At the hybrid DFT (HSE06) level, a copper dopant on a palladium site (5-fold site) in LaPd2Al4Si (space group #129) (1/8 substitution) shows a DOS within ~0.4 eV of EF of 0.283 states/eV per atom.
According to r2SCAN+D3(BJ), a tantalum dopant on a zirconium site (site 1 of 2) in ordered ZrPtSe3.5Te0.5 (space group #156) (1/6 substitution) has a DOS within ~0.4 eV of EF of 0.235 states/eV per atom.
According to HISS, neutral boron at an interstitial site in Pt5ZnAs (space group #123) (28 atoms/cell) has a DOS within ~0.4 eV of EF of 0.167 states/eV per atom.
According to hybrid DFT (HSE06), a neutral tantalum antisite on the niobium site in ordered Ta0.6Nb0.4N (space group #187) (40 atoms/cell) has a DOS within ~0.4 eV of EF of 0.031 states/eV per atom.